DFT results

| compound | case | functional | remark | infrared band strength per cell for out-of-plane polarisation [km/mol] |
|---|---|---|---|---|
| low-cristobalite SiO₂(101) (single-silanol coverage: 4.9 nm⁻²) | band of the bend of OH bonded to Ru (one mode per cell) at the reacting site after the step O-Ru(C5H5)* + H2O → O-Ru(OH)* + CpH (earlier: RuCp2 binds at O-H and loses Cp as CpH), 1.6 nm² cell | r2SCAN+rVV10 | not checked against measurements; the product may have lower forms | 52 |